formula & case & theory & remark & result \\
\hline
gaseous CrBr3 & name: chromium tribromide & G0W0@ωB97X-D3(BJ)//ωB97X-D3(BJ) & not checked against measurements & electron binding energy of occupied level 7, numbered downward from the highest with degenerate levels taken together 11.8 eV; electron binding energy of occupied level 8, numbered downward from the highest with degenerate levels taken together 12.3 eV; electron binding energy of occupied level 9, numbered downward from the highest with degenerate levels taken together 12.4 eV; electron binding energy of occupied level 10, numbered downward from the highest with degenerate levels taken together 12.9 eV; electron binding energy of occupied level 11, numbered downward from the highest with degenerate levels taken together 13.2 eV; electron binding energy of occupied level 12, numbered downward from the highest with degenerate levels taken together 13.3 eV \\
gaseous PtF4 & name: platinum tetrafluoride & G0W0@ωB97X-D3(BJ)//ωB97X-D3(BJ) & not checked against measurements & electron binding energy of occupied level 7, numbered downward from the highest with degenerate levels taken together 14.5 eV; electron binding energy of occupied level 8, numbered downward from the highest with degenerate levels taken together 15.3 eV; electron binding energy of occupied level 9, numbered downward from the highest with degenerate levels taken together 15.5 eV; electron binding energy of occupied level 10, numbered downward from the highest with degenerate levels taken together 15.8 eV; electron binding energy of occupied level 11, numbered downward from the highest with degenerate levels taken together 16.3 eV; electron binding energy of occupied level 12, numbered downward from the highest with degenerate levels taken together 16.9 eV \\
gaseous Hf(SH)4 & name: tetrakis(sulfanyl)hafnium & G0W0@ωB97X-D3(BJ)//ωB97X-D3(BJ) & not checked against measurements & electron binding energy of occupied level 7, numbered downward from the highest with degenerate levels taken together 22.1 eV; electron binding energy of occupied level 8, numbered downward from the highest with degenerate levels taken together 22.4 eV \\
gaseous InCl(OiPr) & name: chloro(isopropoxo)indium & G0W0@ωB97X-D3(BJ)//ωB97X-D3(BJ) & not checked against measurements & electron binding energy of occupied level 7, numbered downward from the highest with degenerate levels taken together 12.4 eV; electron binding energy of occupied level 8, numbered downward from the highest with degenerate levels taken together 12.8 eV; electron binding energy of occupied level 9, numbered downward from the highest with degenerate levels taken together 13.0 eV; electron binding energy of occupied level 10, numbered downward from the highest with degenerate levels taken together 14.0 eV; electron binding energy of occupied level 11, numbered downward from the highest with degenerate levels taken together 14.2 eV; electron binding energy of occupied level 12, numbered downward from the highest with degenerate levels taken together 15.0 eV \\
gaseous TiCl4(AsH3) & name: (arsine)tetrachlorotitanium & G0W0@ωB97X-D3(BJ)//ωB97X-D3(BJ) & not checked against measurements & electron binding energy of occupied level 7, numbered downward from the highest with degenerate levels taken together 13.9 eV; electron binding energy of occupied level 8, numbered downward from the highest with degenerate levels taken together 14.4 eV; electron binding energy of occupied level 9, numbered downward from the highest with degenerate levels taken together 21.9 eV; electron binding energy of occupied level 10, numbered downward from the highest with degenerate levels taken together 24.6 eV; electron binding energy of occupied level 11, numbered downward from the highest with degenerate levels taken together 25.1 eV \\
gaseous Mo(NtBu)2H2 & name: bis(tert-butylimido)dihydridomolybdenum & G0W0@ωB97X-D3(BJ)//ωB97X-D3(BJ) & not checked against measurements & electron binding energy of occupied level 7, numbered downward from the highest with degenerate levels taken together 12.0 eV; electron binding energy of occupied level 8, numbered downward from the highest with degenerate levels taken together 12.4 eV; electron binding energy of occupied level 9, numbered downward from the highest with degenerate levels taken together 12.9 eV; electron binding energy of occupied level 10, numbered downward from the highest with degenerate levels taken together 13.2 eV; electron binding energy of occupied level 11, numbered downward from the highest with degenerate levels taken together 14.0 eV; electron binding energy of occupied level 12, numbered downward from the highest with degenerate levels taken together 15.3 eV \\
gaseous HfCl2I & name: dichloroiodohafnium & G0W0@ωB97X-D3(BJ)//ωB97X-D3(BJ) & not checked against measurements & electron binding energy of occupied level 7, numbered downward from the highest with degenerate levels taken together 13.9 eV; electron binding energy of occupied level 8, numbered downward from the highest with degenerate levels taken together 21.1 eV; electron binding energy of occupied level 9, numbered downward from the highest with degenerate levels taken together 24.8 eV \\
gaseous C5F10O & name: perfluoro(3-methyl-2-butanone) & G0W0@ωB97X-D3(BJ)//ωB97X-D3(BJ) & - & electron binding energy of occupied level 7, numbered downward from the highest with degenerate levels taken together 17.0 eV; electron binding energy of occupied level 8, numbered downward from the highest with degenerate levels taken together 17.6 eV; electron binding energy of occupied level 9, numbered downward from the highest with degenerate levels taken together 17.9 eV; electron binding energy of occupied level 10, numbered downward from the highest with degenerate levels taken together 18.3 eV; electron binding energy of occupied level 11, numbered downward from the highest with degenerate levels taken together 19.9 eV \\